First-principles data

crystal; space group; system; method; remark; result
Mo-Ru-Al compound Mo3Ru3Al5; Cm, monoclinic; -; PBEsol; -; N(E) within ~0.4 eV of EF 0.729 states/eV per atom
SnFeGe; Ima2; no spin; PBE; doubtful; N(E) within ~0.4 eV of EF 0.971 states/eV per atom
C2 N2 Nb3 Ti1; P3m1, trigonal; +1% biaxial strain in the (0001) plane; LDA; -; N(E) within ~0.4 eV of EF 0.534 states/eV per atom
vanadium ruthenium cobalt silicide V2RuCoSi2; Pmn21, orthorhombic; +3.6% shear strain between [010] and [001]; PBE; -; "N(E) within ~0.4 eV of EF 0.925 states/eV per atom; strain energy 5.241 meV atom⁻¹; shearing stress (τ) 3.621 GPa"